DFT results

RuCp2 adsorbed on bare Ru(10-10), molecular adsorption, coverage 1.09 nm⁻² by r²SCAN+rVV10 (remark: at best metastable, as a reacted form is lower in r2SCAN+rVV10) → shortest bond from adsorbate C to surface Ru 2.37 Å, largest change in C-C bond length on adsorption 0.036 Å, largest change in Ru-C bond length on adsorption -0.035 Å
CHCCHC adsorbed on Al/Ru-terminated RuAl(110) by rev-vdW-DF2 → shortest bond from adsorbate C to surface Ru 1.91 Å, shortest bond from adsorbate C to surface Al 2.23 Å, longest C-C bond length within the adsorbate 1.43 Å, longest C-H bond length within the adsorbate 1.10 Å